formula, system, functional, length of the new Ge-Ge bond in the product [Å], length of the new H-Ge bond in the product [Å]
otherwise H-terminated Ge(110), "reaction GeH3SiH3(g) → GeH2SiH3* + H* (dissociative adsorption) at two bonded surface atoms (bare Ge and bare Ge), 1.36 nm² supercell", r2SCAN+rVV10, 2.45, 1.54